Computed values

| crystal | symmetry | method | remark | result |
|---|---|---|---|---|
| Sm(IO3)3·2H2O | P-1 | DFT-HSE06 | 4f levels left out | calculated E_g^dir 5.12 eV; calculated E_gap with SO coupling 5.08 eV; calculated minimum direct band gap with spin-orbit coupling 5.08 eV |
| Ag5Sc2Cl12 | C2/m | r2SCAN+rVV10 | - | V/N 23.4 A^3/atom |
| Na2Ga2TeSe3 | C2 | r2SCAN+rVV10 | - | m_e* along b 0.23 mₑ; m_e* at 2° from [10−1] 0.24 mₑ; electron effective mass in a direction tilted 22 degrees from the perpendicular to the ab plane 0.26 mₑ |
| Hf6In2N | Fm-3m | DFT-r2SCAN | - | ε_2 at 3 eV excluding the intraband (Drude) term 15; ε_2 at 5 eV excluding the intraband (Drude) term 9.1 |
| Ba2BiPaO6 | Fm-3m | DFT-HSE06 | - | calculated bandgap energy 3.61 eV |
| Pt2AgSi4 | R-3m | DFT-r2SCAN | - | DOS at the Fermi level (SOC included) 0.27 per eV per atom |
| LiGaRh4O8 | F-43m | DFT-r2SCAN | - | r2SCAN band gap without spin-orbit coupling 1.22 eV |
| Ba3Zn4Ge2 | C2/m | DFT-r2SCAN | - | shortest Zn–Ge bond length 2.54 angstrom; shortest Ba–Zn bond length 3.51 angstrom |
| NbNiPd2 | Pmmn | DFT-r2SCAN | - | principal component of the electric field gradient at the niobium site 4.66 ×10²¹ V/m²; (V_xx − V_yy)/V_zz at the Nb site 0.27; absolute value of the nuclear quadrupole coupling constant of niobium 36.0 MHz; highest Nb NQR frequency 5.97 MHz; principal component of the electric field gradient at the nickel site 5.45 ×10²¹ V/m²; (V_xx − V_yy)/V_zz at the Ni site 0.55 |
| La3ScO6 | Cmc2_1 | DFT-r2SCAN | - | per-atom electron population of the occupied La(5d) states 1.2; occupied La 5d band centre relative to the VBM -1.72 eV; per-atom electron population of the occupied La(4f) states 0.2; occupied La 4f band centre relative to the VBM -0.85 eV; per-atom electron population of the occupied Sc(3d) states 1.3; occupied Sc 3d band centre relative to the VBM -1.57 eV |
| Ga2AmSe4 | Cccm | r2SCAN+rVV10 | - | density of states effective mass for electrons 0.32 mₑ; 300 K effective density of conduction-band states N_C 4.6e+18 cm^-3; ΔE to next CB (same spin) 1.05 eV; effective mass of holes 39 mₑ; DOS effective mass m*_DOS (holes) 26 mₑ; effective DOS N_v (T = 300 K) 3.4e+21 cm^-3 |
| WMo2 | Cmcm | DFT-r2SCAN | - | 5d-projected local density of states at the Fermi level per eV per tungsten atom 0.42; 4d-projected local density of states at the Fermi level per eV per molybdenum atom 0.48 |